First-principles data

r²SCAN run on Ag4VWO8 (F-43m) finished: V/N = 14 Å³ per atom
GGA-PBEsol run on La₆Cu₅Sb₈ (No. 82) finished: ΔE_f = -0.9 eV atom⁻¹
r²SCAN+rVV10 run on GaSn₂Bi (No. 122), face: (0 0 1) finished: area-weighted mean surface energy from the Wulff construction = 0.59 J/m2, flatness of the equilibrium crystal shape = 1.03, elongation of the equilibrium crystal habit = 1, sphericity of the Wulff shape = 0.93, formation energy at a particle size of 5 nm = 0.210 eV atom⁻¹, area fraction of {001} facets in the Wulff shape = 7 %
r²SCAN+rVV10 run on MgGa2SiN4 (I-42m) finished: magnetic moment = 0.0 Bohr magnetons per atom
r²SCAN run on Ta₃Be₂Si(331) surface (No. 227) finished: surface energy γ = 2.6 J/m2
r²SCAN run on NaGa₃Ge(100) surface (No. 123) finished: surface energy γ = 0.5 J/m2
r²SCAN, against HSE06's band edges run on SrO2 (Immm), Rb on Sr's site finished: deepest defect transition level, from the nearer of the VBM and CBM = 1.62 eV, dopant acceptor level above the VBM = 1.62 eV
the study of adsorption in HSE06+D4 (starting from r²SCAN+rVV10's structures) run on Ag₂CdSnSe₄(100) surface (No. 82) finished: adsorption energy of sulfur from HSE06 with the D4 dispersion correction = -0.40 eV, E_ads(O) − E_ads(S) (HSE06+D4) = 1.92 eV
r²SCAN run on Pr₂VO₄(AsO₄) (No. 119) finished: V/N = 15 Å³ per atom
HSE run on half-Heusler NbRuSb (No. 216) finished: calculated energy band gap = 1.0 eV
r²SCAN run on ZnTi₂O₄ (No. 160) finished: ΔE_f = -2.7 eV atom⁻¹
r²SCAN run on MgZn₂CrN₄ (No. 121) finished: ρ = 4.77 g/cm³, energy relative to competing phases = 9 meV/atom, cohesive energy of the solid = 3.88 eV atom⁻¹
HSE06+D3 run on CdZn₃(OH)Se₃Cl (No. 11) finished: calculated min. direct gap = 2.54 eV, calculated electronic band gap E_g with SOC included = 2.47 eV, ρ = 4.96 g/cm³, energy relative to competing phases = 54 meV/atom
r²SCAN run on Ti₄W₆O₂₅(110) surface (No. 63), on: cation finished: E_ads(H₂O) on a metal or metalloid ion = -1.37 eV, E_ads(NH₃) on a metal or metalloid ion = -1.98 eV, H₂O adsorption energy minus NH₃ adsorption energy on a metal/metalloid cation = 0.61 eV
HSE run on Cu11Hg6BeAlSn5Te24 (P1) finished: ρ = 6.41 g/cm³, energy relative to competing phases = 17 meV/atom
r²SCAN+rVV10 run on Bi2Mn(TeO6)(SeO4)2 (P-31c), (0001) surface finished: electron affinity (semilocal DFT) = 7.29 eV, IE (semilocal DFT) = 9.62 eV
r²SCAN run on ScH2Br (P21/c), neutral Sc vacancy, Sc-rich finished: formation enthalpy = 4.8 eV
r²SCAN run on OsPPo (No. 14) finished: ΔE_f = -0.2 eV atom⁻¹
r²SCAN run on V3O (P21/m) finished: ΔE_f = -1.0 eV atom⁻¹
r²SCAN+rVV10 run on Cu₂SiTe₃ (No. 9) finished: bulk modulus = 62 GPa
r²SCAN run on Hf3Au2C2 (R-3m), (0001) surface finished: surface energy γ = 0.9 J/m2
r²SCAN run on B₇O₃N₅ (No. 187) finished: ΔE_f = -1.7 eV atom⁻¹
BEEF-vdW, on RPBE's structures run on CaCu₄Zn₅In₂(101) surface (No. 127), slab: large (remark: relaxed again to a volume 8% larger than its try's) finished: adsorption energy ΔE_H calculated with the BEEF-vdW functional = 0.11 eV
r²SCAN run on primitive tetragonal YRh₄B₄ finished: ρ = 8.64 g/cm³, energy relative to competing phases = 19 meV/atom, cohesive energy of the solid = 6.27 eV atom⁻¹, total density of states (TDOS) at E_F = 0.47 per eV per atom